formula  space group  system  functional  remark  result
ScMoO2  R-3m  -  PBEsol+DMFT  -  largest paramagnetic-state d-shell local moment at long times 0.637 Bohr magnetons; instantaneous d-shell moment (maximum over sites) 2.064 Bohr magnetons; QP mass enhancement 1.572
Zr3Ti3CoSeS  P-6  -  PBEsol+DMFT  -  largest paramagnetic-state d-shell local moment at long times 0.165 Bohr magnetons; instantaneous d-shell moment (maximum over sites) 1.621 Bohr magnetons; QP mass enhancement 1.145
trigonal CGaMnV  #164  neutral Mn vacancy defect, 32-atom host supercell  PBEsol+DMFT  -  largest paramagnetic-state d-shell local moment at long times 1.814 Bohr magnetons; instantaneous d-shell moment (maximum over sites) 2.513 Bohr magnetons
Ta2MnSe4  P-1  -  PBEsol+DMFT  -  largest paramagnetic-state d-shell local moment at long times 4.060 Bohr magnetons; instantaneous d-shell moment (maximum over sites) 4.138 Bohr magnetons
tetragonal Mo2FeB2 (molybdenum iron boride)  #127  -  PBEsol+DMFT  -  largest paramagnetic-state d-shell local moment at long times 1.591 Bohr magnetons; instantaneous d-shell moment (maximum over sites) 2.197 Bohr magnetons
orthorhombic FeGeMn  #59  -  PBEsol+DMFT  -  largest paramagnetic-state d-shell local moment at long times 3.024 Bohr magnetons; instantaneous d-shell moment (maximum over sites) 3.298 Bohr magnetons
tetragonal CaNbSn  #139  -  PBEsol+DMFT  -  largest paramagnetic-state d-shell local moment at long times 0.136 Bohr magnetons; instantaneous d-shell moment (maximum over sites) 1.773 Bohr magnetons; QP mass enhancement 1.108
monoclinic N3O2Ti8 (110)  #12  thickness t = 5.0 Å  PBEsol+DMFT  -  largest paramagnetic-state d-shell local moment at long times 0.405 Bohr magnetons; instantaneous d-shell moment (maximum over sites) 1.633 Bohr magnetons; QP mass enhancement 1.284
orthorhombic B4Fe3  #71  -  PBEsol+DMFT  -  largest paramagnetic-state d-shell local moment at long times 0.911 Bohr magnetons; instantaneous d-shell moment (maximum over sites) 1.878 Bohr magnetons
trigonal Co10IrNi3  #156  substitutional Mn on the Ni site (site 2 of 3), 11.1% Mn-doped  PBEsol+DMFT  -  largest paramagnetic-state d-shell local moment at long times 2.624 Bohr magnetons; instantaneous d-shell moment (maximum over sites) 3.088 Bohr magnetons
tetragonal Al3FeSc4  #123  -  PBEsol+DMFT  -  largest paramagnetic-state d-shell local moment at long times 0.206 Bohr magnetons; instantaneous d-shell moment (maximum over sites) 1.687 Bohr magnetons; QP mass enhancement 1.075
monoclinic Ag3Ca2O6Ru  #12  -  PBEsol+DMFT  not the ground state  largest paramagnetic-state d-shell local moment at long times 2.412 Bohr magnetons; instantaneous d-shell moment (maximum over sites) 2.716 Bohr magnetons